Crystal; Symmetry; System; Theory; Remark; Result
HfZrO4; Pc; C on O's site, polar orthorhombic phase, Hf and Zr in alternate (001) planes, charge -1, spin 1/2, on the O site with 2 Hf and 2 Zr at a mean 2.19 Å, about C1 symmetry, nucleus: C with 2 Hf at 2.14 to 2.23 Å and 2 Zr at 2.19 to 2.21 Å, part of the defect and with the most spin; r2SCAN on HSE06 geometries; "this charge is never the stable one; in a test radical the isotropic part was over 25% off the all-electron value"; "isotropic ¹³C hyperfine coupling constant 78.0 MHz; axial component b of the carbon-13 hyperfine tensor (A∥ = a + 2b) 59.5 MHz"
beta-Si3N4; P63/m; As on Si's site; r2SCAN with HSE06 band edges; "an unsure finite-size correction; the host's gap may be too narrow; this method missed its lab check"; "ε(1-/3-) − Ev 4.95 eV; Ec − ε(1-/3-) 0.81 eV"
low-density amorphous InGaZnO4 (5.53 g/cm³); -; random atom, non-defective; HSE06 ΔSCF on r2SCAN geometries; "not checked against measurements; a learned potential made the glass"; "average Zn 2p chemical shift for zinc bonded to 4 O (13 sites, relative to the mean zinc binding energy in the defect-free film) 0.01 eV; average Zn 2p chemical shift for zinc bonded to 5 O (3 sites, relative to the mean zinc binding energy in the defect-free film) -0.01 eV"
gas-phase dissociative electron attachment e⁻ + MgCl(OiPr) → MgCl⁻ + OiPr; -; -; B2GP-PLYP-D3(BJ)//ωB97X-D3(BJ); not checked against measurements; Eth (thermochemical, 0 K) 2.64 eV